{"compound": "orthorhombic NiCu3", "space_group": "Cmmm", "system": "neutral copper vacancy (next to 10 Cu and 2 Ni), 32-site supercell", "method": "PBE", "density of states within about 0.4 eV of the Fermi level [states/eV per atom]": 0.574}
{"compound": "Nb2Cr2CN", "space_group": "P21/m", "method": "BLYP", "density of states within about 0.4 eV of the Fermi level [states/eV per atom]": 0.459}
{"compound": "hexagonal Ru5Pt", "space_group": "P-6m2", "system": "+1.5% biaxial strain in the (0001) plane", "method": "r²SCAN+SOC", "density of states within about 0.4 eV of the Fermi level [states/eV per atom]": 0.942}
{"compound": "rhombohedral Hf4ZrC5", "space_group": "R-3m", "system": "neutral carbon vacancy (site 2 of 3), 30-site supercell", "method": "PBEsol", "density of states within about 0.4 eV of the Fermi level [states/eV per atom]": 0.156}
{"compound": "orthorhombic NbW2MoSe8", "space_group": "Pmm2", "system": "gallium dopant on a tungsten site (site 2 of 2), 1 of 4 replaced", "method": "PBE+D3(BJ)", "density of states within about 0.4 eV of the Fermi level [states/eV per atom]": 0.333}
{"compound": "tetragonal RuCuAl2", "space_group": "P4/mmm", "system": "tin dopant on an aluminum site, 1 of 16 replaced", "method": "r²SCAN", "density of states within about 0.4 eV of the Fermi level [states/eV per atom]": 0.275}
{"compound": "ZnAl", "space_group": "R-3m", "method": "PBE", "density of states within about 0.4 eV of the Fermi level [states/eV per atom]": 0.327}
{"compound": "rhombohedral Sn4S4SeTe3", "space_group": "R3m", "system": "neutral sulfur vacancy (site 1 of 2), 24-site supercell", "method": "LDA", "density of states within about 0.4 eV of the Fermi level [states/eV per atom]": 0.331}
{"compound": "AlB2-type HfB2", "space_group": "P6/mmm", "system": "neutral O interstitial, 24-atom cell", "method": "PBE", "density of states within about 0.4 eV of the Fermi level [states/eV per atom]": 0.142}
{"compound": "Hf4C3N", "space_group": "Pm-3m", "method": "WC", "density of states within about 0.4 eV of the Fermi level [states/eV per atom]": 0.181}
{"compound": "cubic copper disulphide", "space_group": "Pa-3", "system": "selenium dopant on a sulfur site, x_Se = 12.5%", "method": "r²SCAN", "density of states within about 0.4 eV of the Fermi level [states/eV per atom]": 0.509}
{"compound": "MgCu2-type SrAl2", "system": "neutral aluminum vacancy, 48-site supercell", "method": "PBEsol", "remark": "doubtful: the average over energy may be far from the value at the Fermi level itself, and can even change the other way", "density of states within about 0.4 eV of the Fermi level [states/eV per atom]": 0.544}
{"compound": "monoclinic HfTiSi2", "space_group": "P21/m", "system": "neutral hafnium self-interstitial, 32-site supercell", "method": "r²SCAN", "density of states within about 0.4 eV of the Fermi level [states/eV per atom]": 0.352}
{"compound": "monoclinic V2TaTiC4", "space_group": "P2/c", "method": "PBEsol", "density of states within about 0.4 eV of the Fermi level [states/eV per atom]": 0.418}
{"compound": "tetragonal LaNiSi", "space_group": "I41md", "system": "at a (001) biaxial strain of -1.5%, indices referred to the ordered structure's axes", "method": "LDA", "density of states within about 0.4 eV of the Fermi level [states/eV per atom]": 0.784}
{"compound": "Co9S8", "space_group": "I4/mmm", "system": "P substituting for S (4-fold site), 1 in 16", "method": "LDA", "density of states within about 0.4 eV of the Fermi level [states/eV per atom]": 0.455}
{"compound": "orthorhombic vanadium diboride", "space_group": "Cmmm", "method": "PBEsol", "density of states within about 0.4 eV of the Fermi level [states/eV per atom]": 0.384, "Drude plasma energy (mean over directions) [eV]": 6.134, "resistivity times mean free path, ρλ (mean over directions) [10⁻¹⁶ Ω m²]": 7.155}
{"compound": "NbWS2Se2", "system": "two-dimensional structure", "method": "r²SCAN", "remark": "doubtful", "density of states within about 0.4 eV of the Fermi level [states/eV per atom]": 0.444}
{"compound": "tetragonal CdGeBi2", "space_group": "P-4m2", "method": "BLYP", "density of states within about 0.4 eV of the Fermi level [states/eV per atom]": 0.577}
{"compound": "trigonal In3GaSb4", "space_group": "P3m1", "method": "PBEsol", "density of states within about 0.4 eV of the Fermi level [states/eV per atom]": 0.054}
{"compound": "fcc iridium", "system": "neutral carbon interstitial, 27-site supercell", "method": "PBE", "remark": "doubtful: the average over energy may be far from the value at the Fermi level itself, and can even change the other way", "density of states within about 0.4 eV of the Fermi level [states/eV per atom]": 0.904}
{"compound": "Co3NiSi8", "space_group": "Cmmm", "system": "neutral Co vacancy (site 2 of 2), 24-atom cell", "method": "LDA", "density of states within about 0.4 eV of the Fermi level [states/eV per atom]": 0.285}
{"compound": "Bi2RuFeO6", "space_group": "R3", "system": "Ge substituting for Bi (site 2 of 2), 1 in 6", "method": "r²SCAN", "remark": "not the ground state; doubtful", "density of states within about 0.4 eV of the Fermi level [states/eV per atom]": 0.428, "spin polarisation near the Fermi level [%]": -3.71, "net spin moment of the cell [μB]": 12.81, "largest spin moment on one atom [μB]": 3.757}
{"compound": "Sn3Ge3Si4", "space_group": "R3m", "method": "r²SCAN", "density of states within about 0.4 eV of the Fermi level [states/eV per atom]": 0.044}
{"compound": "hexagonal HfZr3N4", "space_group": "P-6m2", "method": "PBE", "density of states within about 0.4 eV of the Fermi level [states/eV per atom]": 0.273}
{"compound": "orthorhombic ZrPtSi2", "space_group": "Pmn21", "system": "neutral antisite platinum on the zirconium sublattice, 32-site supercell", "method": "PBEsol", "density of states within about 0.4 eV of the Fermi level [states/eV per atom]": 0.360}
{"compound": "trigonal zirconium(IV) telluride", "space_group": "P-3m1", "system": "neutral zirconium vacancy, 27-site supercell", "method": "PBE+D3(BJ)", "density of states within about 0.4 eV of the Fermi level [states/eV per atom]": 0.367}
{"compound": "trigonal HfPtSe4", "space_group": "P-3m1", "system": "antimony dopant on a selenium site (next to 3 Pt), x_Sb = 25%", "method": "r²SCAN+rVV10", "density of states within about 0.4 eV of the Fermi level [states/eV per atom]": 0.407}
{"compound": "monoclinic BaSrSbVO6", "space_group": "Pm", "method": "LDA+U", "density of states within about 0.4 eV of the Fermi level [states/eV per atom]": 0.102, "spin polarisation near the Fermi level [%]": 57.28, "largest spin moment on one atom [μB]": 0.754}
{"compound": "β-tin elemental silicon", "method": "SCAN", "density of states within about 0.4 eV of the Fermi level [states/eV per atom]": 0.379}
{"compound": "hexagonal MgPb2", "space_group": "P-6m2", "method": "LDA", "remark": "doubtful", "density of states within about 0.4 eV of the Fermi level [states/eV per atom]": 0.377}
{"compound": "cubic Nb6AlSn", "space_group": "Pm-3", "method": "rVV10", "density of states within about 0.4 eV of the Fermi level [states/eV per atom]": 1.190}